Simulation summary

formula; space group; theory; bulk modulus B_0 [GPa]
trigonal HfGa₇In₉Cu₁₈EuO₃₆; P3m1, #156; r2SCAN; 142